* Sc2Pd in Fd-3m, r2SCAN structure: r2SCAN + SOC (remark: it has a gap, or nearly one, in some functional, so may be no metal) average carrier speed at the Fermi level 1.02 ×10⁵ m/s
* ZrTi₂Ga₄ in I4/mmm, r²SCAN geometry: DFT-PBEsol average carrier speed at the Fermi level 3.83 ×10⁵ m/s
* Ni₂SbTe₂ in P6₃/mmc, r²SCAN geometry: r2SCAN + SOC (remark: without dispersion, so weakly bound layers or chains may lie too far apart) average carrier speed at the Fermi level 4.74 ×10⁵ m/s
* LiLuSn in P6₃mc, r²SCAN geometry: DFT-PBEsol average carrier speed at the Fermi level 4.38 ×10⁵ m/s
* rock salt YSe, r²SCAN geometry: DFT-PBEsol (remark: the lattice has imaginary phonons at 295 K in one or more functionals) average carrier speed at the Fermi level 8.75 ×10⁵ m/s
* Re₃N in P6̄m2, r²SCAN geometry: DFT-r2SCAN average carrier speed at the Fermi level 6.77 ×10⁵ m/s
* Ti₂Ga₃ in P4/m, r²SCAN geometry: r2SCAN + SOC average carrier speed at the Fermi level 4.19 ×10⁵ m/s
* SrPtGe₃ in I4mm, r²SCAN geometry: DFT-HSE06 average carrier speed at the Fermi level 9.02 ×10⁵ m/s
* Ni2SnP in Pnma, r2SCAN structure, axes b < c < a: DFT-r2SCAN average carrier speed at the Fermi level 6.40 ×10⁵ m/s
* rhombohedral Ni3Se2 in R32, r2SCAN structure: LAK average carrier speed at the Fermi level 4.03 ×10⁵ m/s
* LiCu₂Sn in P6₃/mmc, r²SCAN geometry: DFT-r2SCAN average carrier speed at the Fermi level 10.3 ×10⁵ m/s
* ScPdGe in P6̄2m, r²SCAN geometry: DFT-r2SCAN average carrier speed at the Fermi level 4.17 ×10⁵ m/s
* ScNiSn in Pnma, crystal structure from r2SCAN, cell edges b, a, c in order of increasing length: DFT-r2SCAN average carrier speed at the Fermi level 4.73 ×10⁵ m/s
* Zr₂Au in I4/mmm, r²SCAN geometry: DFT-HSE06 (remark: the lattice has imaginary phonons at 295 K in one or more functionals) average carrier speed at the Fermi level 6.18 ×10⁵ m/s
* BaPtP in P2₁3, r²SCAN geometry: LAK average carrier speed at the Fermi level 3.12 ×10⁵ m/s
* Ir₆Sn₅B₂ in P6̄2m, r²SCAN geometry: LAK average carrier speed at the Fermi level 6.27 ×10⁵ m/s